Calculated properties

| crystal | symmetry | functional | result |
|---|---|---|---|
| L12 TaRh3 | Pm-3m | PBEsol with spin–orbit coupling | plasma energy 5.5 eV; root mean square Fermi speed 0.58 ×10⁶ m/s; states of both spins at Fermi level 0.49 per eV per atom; electron phonon coupling lambda 0.23; transport electron phonon coupling 0.23; phonon energy below which half of the transport coupling lies 22 meV |
| tetragonal MgPtZn2 | I4/mmm | r2SCAN | plasma energy 6.7 eV; root mean square Fermi speed 1.09 ×10⁶ m/s; coupling weighted logarithmic mean phonon energy 11 meV; coupling weighted root mean square phonon energy 16 meV; lambda times mean square phonon energy 73 meV²; phonon energy below which half of lambda lies 10 meV |
| rock-salt SnAs | Fm-3m | r2SCAN | plasma energy 8.8 eV; root mean square Fermi speed 1.51 ×10⁶ m/s; coupling weighted logarithmic mean phonon energy 14 meV; coupling weighted root mean square phonon energy 14 meV; lambda times mean square phonon energy 110 meV²; phonon energy below which half of lambda lies 15 meV |
| monoclinic CrRh2Se4 | C2/m | PBEsol | plasma energy (carriers by spin, each) 1.6 eV; states at Fermi level (carriers by spin, each) 0.35 per eV per atom; electron phonon coupling lambda (carriers by spin, each) 0.68; transport electron phonon coupling (carriers by spin, each) 0.71 |
| tetragonal Hf2GaSb3 | P-4m2 | PBEsol with spin–orbit coupling | plasma energy 3.8 eV; root mean square Fermi speed 0.55 ×10⁶ m/s; states of both spins at Fermi level 0.40 per eV per atom; electron phonon coupling lambda 0.42; transport electron phonon coupling 0.43; phonon energy below which half of the transport coupling lies 14 meV |
| cubic TiW7 | Im-3m | PBEsol with spin–orbit coupling | plasma energy 5.5 eV; root mean square Fermi speed 0.71 ×10⁶ m/s; states of both spins at Fermi level 0.36 per eV per atom; electron phonon coupling lambda 0.17; transport electron phonon coupling 0.17; phonon energy below which half of the transport coupling lies 20 meV |
| hexagonal Ca2CuAl3 | P6_3/mmc | r2SCAN | plasma energy (a) 3.9 eV; plasma energy (c) 3.0 eV |
| tetragonal YNiC | P4_2/mmc | r2SCAN | plasma energy 3.7 eV; root mean square Fermi speed 0.46 ×10⁶ m/s; states of both spins at Fermi level 0.37 per eV per atom; electron phonon coupling lambda 0.12; transport electron phonon coupling 0.12; phonon energy below which half of the transport coupling lies 22 meV |
| tetragonal ScAu2 | I4/mmm | r2SCAN | plasma energy 4.6 eV; root mean square Fermi speed 0.67 ×10⁶ m/s; coupling weighted logarithmic mean phonon energy 12 meV; coupling weighted root mean square phonon energy 17 meV; lambda times mean square phonon energy 50 meV²; phonon energy below which half of lambda lies 10 meV |
| Y3Zn11 | Immm | r2SCAN | plasma energy (a) 5.2 eV; plasma energy (b) 3.6 eV; plasma energy (c) 3.7 eV |
| D024 ZrPd3 | P6_3/mmc | r2SCAN | plasma energy (a) 2.8 eV; plasma energy (c) 3.2 eV |
| hexagonal YCuIn | P-62m | r2SCAN | plasma energy 3.7 eV; root mean square Fermi speed 0.54 ×10⁶ m/s; coupling weighted logarithmic mean phonon energy 12 meV; coupling weighted root mean square phonon energy 14 meV; lambda times mean square phonon energy 44 meV²; phonon energy below which half of lambda lies 12 meV |
| tetragonal Ti4PdZn | P4/mmm | r2SCAN | plasma energy 3.6 eV; root mean square Fermi speed 0.33 ×10⁶ m/s; states of both spins at Fermi level 0.72 per eV per atom; electron phonon coupling lambda 0.41; transport electron phonon coupling 0.44; phonon energy below which half of the transport coupling lies 16 meV |
| thiospinel CuIr2S4 | - | r2SCAN | plasma energy 2.3 eV; root mean square Fermi speed 0.26 ×10⁶ m/s; coupling weighted logarithmic mean phonon energy 15 meV; coupling weighted root mean square phonon energy 22 meV; lambda times mean square phonon energy 300 meV²; phonon energy below which half of lambda lies 13 meV |
| orthorhombic CaRhSn2 | Cmcm | r2SCAN | plasma energy 4.2 eV; root mean square Fermi speed 0.65 ×10⁶ m/s; states of both spins at Fermi level 0.35 per eV per atom; electron phonon coupling lambda 0.29; transport electron phonon coupling 0.30; phonon energy below which half of the transport coupling lies 13 meV |
| orthorhombic Sc4AsTe3 | Cmmm | PBEsol with spin–orbit coupling | plasma energy 3.1 eV; root mean square Fermi speed 0.40 ×10⁶ m/s; coupling weighted logarithmic mean phonon energy 15 meV; coupling weighted root mean square phonon energy 19 meV; lambda times mean square phonon energy 110 meV²; phonon energy below which half of lambda lies 16 meV |